Computed values

TiB2 (titanium diboride) (space group P6/mmm), H bound to the Ti vacancy, H neighboring 1 B, incl. Ti vacancy formation, μ_H from H2(g), μ_Ti from pure Ti by PBEsol on rescaled r2SCAN geometries (remark: not checked against measurements) => dissolution energy neglecting zero-point vibrations 5.68 eV, E_sol incl. r2SCAN ZPE 5.75 eV
Ta2N (tantalum heminitride) (space group P-31m), W-for-Ta substitution, chemical potentials bounded by the elemental phases or spontaneous vacancy formation, competing compounds not considered by RPBE on r2SCAN geometries (remark: not checked against measurements) => E_sol(W), Ta-rich, μ_W = E_bulk(W) 1.29 eV, E_sol(W), N-rich, μ_W = E_bulk(W) 0.11 eV
ZrC (zirconium(IV) carbide) (space group Fm-3m), Ru-for-Zr substitution by PBEsol on r2SCAN geometries (remark: not checked against measurements) => heat of solution of ruthenium (references: bulk Ru and bulk Zr) 4.18 eV
interstitial Al atom in porous organosilicate glass (SiCOH) with two methyls per three Si atoms, q = +1 e, Fermi level in mid-gap, arithmetic mean over the global-minimum sites of the cells by DD-PBE0 on r2SCAN geometries (remark: not checked against measurements; the glass is a bond-switching model) => solution energy relative to a free aluminum atom -3.53 eV
TaN (space group P-6m2), Cu on N's site, rich limits set by the pure elements or spontaneous vacancies, ignoring other compounds by optB86b-vdW on r2SCAN geometries (remark: not checked against measurements; may not be converged with the cell's size) => E_sol(Cu), Ta-rich, μ_Cu = E_bulk(Cu) 6.07 eV, E_sol(Cu), N-rich, μ_Cu = E_bulk(Cu) 8.74 eV
amorphous SiOCN (hydrogen content 11 at.%, cell composition Si40O40N18C10H14), one NH3 molecule, most stable site in a single supercell, center 2.33 Å from the nearest unperturbed host atom, shortest guest–host distance d(N–Si) = 2.01 Å by PBE0-D3(BJ) on r2SCAN+rVV10 geometries (remark: not checked against measurements; the glass is a bond-switching model) => solution energy (relative to the free gas, negative if bound) -0.89 eV
TaC (tantalum(IV) carbide) (space group Fm-3m), Li-for-Ta substitution by r²SCAN (remark: not checked against measurements; may not be converged with the cell's size) => heat of solution of lithium (references: bulk Li and bulk Ta) 1.27 eV
TiSi2 (titanium disilicide) (space group Fddd), Au in an interstitial position by optB86b-vdW on r2SCAN geometries (remark: not checked against measurements) => solution energy of Au relative to bulk Au 3.22 eV
extra Ca atom in organosilicate glass (SiCOH) whose bridges are one-quarter CH2, q = +1 e, Fermi level in mid-gap, arithmetic mean over the global-minimum sites of the cells by PBEsol on r2SCAN geometries (remark: not checked against measurements; the glass is a bond-switching model) => solution energy referenced to bulk Ca 0.10 eV, solution energy relative to a free calcium atom -2.01 eV
interstitial Zr in amorphous Ta2N, relaxation started from the biggest holes in the network, averaged over sites by RPBE on r2SCAN geometries (remark: not checked against measurements; a learned potential made the glass; the glass settled further at some sites) => solution energy referenced to bulk Zr -0.55 eV
CuAl2 (copper dialuminide) (space group I4/mcm), Ag-for-Al substitution by PBEsol on r2SCAN geometries (remark: not checked against measurements) => heat of solution of silver (references: bulk Ag and bulk Al) 0.55 eV
an extra Y atom in amorphous Si4O5N2, charge +3, Fermi level at mid-gap, mean over cells' lowest sites by r2SCAN+rVV10 on r2SCAN geometries (remark: not checked against measurements; a learned potential made the glass) => solution energy referenced to bulk Y 0.54 eV, solution energy relative to a free yttrium atom -3.79 eV
Rh (elemental rhodium) (space group Fm-3m), C bound to a monovacancy, C coordinated by 5 Rh, vacancy formation energy included, C referenced to diamond by r²SCAN (remark: not checked against measurements) => dissolution energy neglecting zero-point vibrations 2.28 eV
MoC (molybdenum monocarbide) (space group P-6m2), Co-for-C substitution, chemical potentials bounded by the elemental phases or spontaneous vacancy formation, competing compounds not considered by RPBE on r2SCAN geometries (remark: not checked against measurements) => E_sol(Co), Mo-rich, μ_Co = E_bulk(Co) 4.41 eV, E_sol(Co), C-rich, μ_Co = E_bulk(Co) 4.78 eV
Ni (space group Fm-3m), F trapped at a vacancy, ferromagnetic, F next to 9 Ni, including the vacancy's formation, F taken from HF with release of H2 by r2SCAN on rescaled RPBE geometries (remark: not checked against measurements; this functional tends to overestimate metals' moments) => dissolution energy neglecting zero-point vibrations 3.06 eV, solution energy including RPBE zero-point energy 2.97 eV
OSG (SiCOH) with two methyl groups per three Si atoms (modeled as Si27C18O45H54), one NH3 molecule, most stable site in a single supercell, center 3.16 Å from the nearest unperturbed host atom, shortest guest–host distance d(H–O) = 2.34 Å by rev-vdW-DF2 on r2SCAN+rVV10 geometries (remark: not checked against measurements; the glass is a bond-switching model) => solution energy (relative to the free gas, negative if bound) -0.41 eV
interstitial La in amorphous SiO2, q = +1 e, Fermi level in mid-gap, arithmetic mean over the global-minimum sites of the cells by r2SCAN+rVV10 on r2SCAN geometries (remark: not checked against measurements; a learned potential made the glass) => solution energy referenced to bulk La -1.75 eV, solution energy relative to a free lanthanum atom -5.96 eV
an extra Rh atom in fluorosilicate glass (SiOF) with 7% F, charge +3, Fermi level at mid-gap, mean over cells' lowest sites by r²SCAN (remark: not checked against measurements; the glass is a bond-switching model) => solution energy referenced to bulk Rh 11.33 eV, solution energy relative to a free rhodium atom 5.92 eV
an extra Li atom in amorphous SiOₓ with x = 1.5, charge +1, Fermi level at mid-gap, mean over cells' lowest sites by DD-PBE0 on r2SCAN geometries (remark: not checked against measurements; the glass is a bond-switching model) => solution energy relative to a free lithium atom -2.64 eV
Mo (molybdenum) (space group Im-3m), Hf substitutional by optB86b-vdW on r2SCAN geometries (remark: not checked against measurements) => solution energy of Hf relative to bulk Hf -0.43 eV
Al3Sc (scandium trialuminide) (space group Pm-3m), I in an interstitial position, most stable site, I takes a site of Al and pushes that atom out, I next to 10 Al and 4 Sc, host Al displaced off the lattice sites, I taken from I2 gas by RPBE on rescaled r2SCAN geometries (remark: not checked against measurements; the small cell strains the interstitial, raising its energy) => dissolution energy neglecting zero-point vibrations 5.40 eV, E_sol incl. r2SCAN ZPE 5.42 eV
Al (space group Fm-3m), interstitial N, most stable site, N next to 4 Al, N taken from N2 gas by RPBE on rescaled r2SCAN geometries (remark: the same calculation in r2SCAN missed its lab check on heats of solution) => dissolution energy neglecting zero-point vibrations -0.35 eV, E_sol incl. r2SCAN ZPE -0.32 eV
a-Si4O5N2, one Cl2 molecule, most stable site in a single supercell, center 3.03 Å from the nearest unperturbed host atom, shortest guest–host distance d(Cl–O) = 2.96 Å by rev-vdW-DF2 on r2SCAN+rVV10 geometries (remark: not checked against measurements; a learned potential made the glass; for the intact gas, which may also react with the glass) => solution energy (relative to the free gas, negative if bound) -0.44 eV
interstitial Mo in amorphous W2C, relaxation started from the biggest holes in the network, averaged over sites by PBEsol on r2SCAN geometries (remark: not checked against measurements; a learned potential made the glass) => solution energy referenced to bulk Mo 0.65 eV